formula  case  theory  remark  change from the bulk in the spacing between cation layers 7 and 8 (counted from the face with the higher vacuum level) [%]
m-Hf$_{0.5}$Zr$_{0.5}$O$_2$ (011) slab in vacuum (P21/c, 8 cation layers)  alternating Hf and Zr planes, 3 HCl adsorbed per 38 Å² cell on each surface  r2SCAN+rVV10  not checked against measurements; some molecules are loosely bound and turn easily; sensitive to the arrangement of H  5.9